Computed values

r2SCAN on r2SCAN+rVV10 geometries predicts that an O atom (in C4H15HfN2O3Si; bonded to H and Hf; one of 2 alike) of the adsorbed product of the step Hf-O-H* + SiH(NMe2)3 → Hf-O-SiH(NMe2)2* + HNMe2 (earlier: HfCl4 binds at O-H and loses Cl as HCl, then H2O replaces the grafted group's Cl with OH, releasing HCl (three times)) on (101) surface of α-cristobalite SiO2 with a single-silanol density of 4.9 nm⁻² (adsorption density 0.61 nm⁻²) (remark: the product may have lower forms) has a ground-state Bader charge of O of -1.30 e, a Q_Bader of O (final state, incl. core-hole charge) of -0.80 e and a gain in QTAIM electron population of the adsorbate due to the core hole (exaggerates the charge transfer) of 0.14.